[hybrid DFT (HSE06)] K9NTe3 (space group Pm-3m, No. 221): theoretical energy gap = 0.86 eV
[DFT (PBEsol)] AsIn4NSb2 (space group P3m1, No. 156): volume = 27.7 A^3/atom